Calculated properties

* Dy3Tb5FeAl3 (space group P63mc): DFT (PBE) mean atomic volume 25.8 Å³/atom
* gallium monoselenide (GaSe), ultrathin sheet, uniaxial ε = +0.8% along the shortest lattice translation: PET-MAD-S 1.6+D3(BJ) (machine-learned potential) (remark: without LO-TO splitting) maximum zone-center phonon frequency (no LO-TO splitting) 301 cm-1